Task: estimate the GGA-PBEsol result for Cu7Si2 in P-3m1.
Answer: reflectance R at λ = 589 nm 48.62 %, index of refraction at 589 nm 2.530, 589 nm extinction coefficient 2.690 and 193 nm extinction coefficient 2.083

Task: estimate the GLLB-SC result for beta-Ge3N4 in P63/m (sheared by +3.6% between the [1-100] and [11-20] axes).
Answer: me* 0.26 m_0

Q: What does LDA give for SnFe3 in Pm-3m?
A: The Debye temperature from elastic wave velocities is 386.0 K.

Task: estimate the MACE-MPA-0 (machine-learned potential) result for ordered Cd0.75Zn0.25S in R-3m (under 12 GPa pressure).
Answer: volume per atom 17.5 Å³/atom

Q: What does GGA-PBEsol give for LiNbRuSi in F-43m?
A: The volume per atom is 13.4 Å³/atom.

Q: What does GGA-PBEsol give for Sn3GeTe4 in R3m?
A: The heat of formation is -0.22 eV atom⁻¹.

Task: estimate the r²SCAN+rVV10 result for Ba4Ta2O9 in P63/m (+1.2% uniaxial strain along [1-100]).
Answer: computed electronic band gap 4.50 eV

Task: estimate the PET-MAD-S 1.6 (machine-learned potential) result for Hg2ZnSTe2 in I-4m2 (remark: without LO-TO splitting).
Answer: highest-frequency Γ mode without LO–TO splitting 223 cm⁻¹

Q: What does PET-OMat-S (machine-learned potential) give for TaGeW2Si2 in Amm2 (at 10 GPa)?
A: The volume per atom is 14.6 Å³/atom.

Task: estimate the GGA-PBEsol result for K3TaSe3Te in Cmc21.
Answer: heat of formation -0.98 eV atom⁻¹

Q: What does r²SCAN+rVV10 give for cubic Laves phase CaPd2?
A: The electronic density of states near the Fermi level (within about 0.2 eV) is 0.512 states/eV per atom.

Q: What does BEEF-vdW give for HfMn2Ga5 in I4/mmm (ferromagnetic (100) sheets with alternating magnetization)?
A: The computed electronic band gap is 0.00 eV.